First-principles data

A surface Mo atom (bonded to 2 O and 10 Mo, and to Cl of the adsorbate; 1.1 Å below the adsorbate-free surface's top heavy atom) beside reacted SiCl4 (split into Cl3Si (on O) and Cl (on Mo)) on half-monolayer (2×1) phase of O in triply coordinated sites on Mo(110) (θ = 0.89 nm⁻²) was studied in r2SCAN+rVV10 (remark: other products may be lower), where its minimum Mo–O bond length equals 2.04 Å, its distance from Mo to its farthest bonded O neighbor equals 2.27 Å, its smallest bond length d(Mo–Mo) equals 2.68 Å, its longest Mo–Mo bond length equals 3.18 Å and its Mo(surface)-Cl(adsorbate) bond distance equals 2.55 Å.